molybdenum (space group Im-3m, #229), (100) cleavage with Pt replacing Mo atoms at the fracture plane, Pt coverage 2.52 atoms nm⁻² or 1 per 4 primitive 1×1 cells, no net cell charge, cleavage through a 1.58 Å interlayer gap by RPBE on rescaled r2SCAN geometries (remark: not checked against measurements; may be of another magnetic state) → change in rigid work of separation per Pt atom relative to the pure crystal -2.19 eV, rigid-block cohesive strength estimated at the separation of maximum traction in r2SCAN 32.6 GPa, estimated change in peak cohesive stress (σ<sub>max</sub> − σ<sub>max</sub>,pure)/σ<sub>max</sub>,pure at the r2SCAN peak-traction opening -12.3 %